Simulation summary

tetragonal Li2MgSiTe4 [I-42m, #121], +2% [100] uniaxial strain, lateral dimensions fixed / r²SCAN0 / theoretical direct band gap 3.102 eV
monoclinic Ag2In2S3Se [C2, #5] / PBEsol / theoretical direct band gap 0.167 eV